Calculations on MgAl2GeO6 (space group R-3) with DFT (r2SCAN) yield a magnetic moment per atom of 0.00 μB/atom.